Calculations on Ru(Me-amd)(CO)2 adsorbed on Al/Ru-terminated RuAl(110) (Me-amd: N,N'-dimethylacetamidinate) with rev-vdW-DF2 yield a shortest bond from adsorbate Ru to surface Al of 2.26 Å, a shortest bond from adsorbate Ru to surface Ru of 2.90 Å, a shortest bond from adsorbate N to surface Ru of 2.08 Å, a shortest bond from adsorbate C to surface Ru of 1.90 Å, a longest Ru-N bond length within the adsorbate of 2.17 Å and a longest C-N bond length within the adsorbate of 1.47 Å.